a free-standing (100) film of 4 cation layers cut from polar orthorhombic (Pca21) HfO2, polar axis c, with 2 H2O taken up on each face per 25 Å² cell; one-shot HSE06 on r2SCAN+rVV10 orbitals and geometries (remark: not checked against measurements; sensitive to the arrangement of H; the k-mesh can miss a band edge); energy from the valence band maximum to the vacuum level (average of both surfaces) 6.81 eV; electron affinity χ (two-surface average) 0.65 eV; calculated energy band gap (counting any surface states) 6.2 eV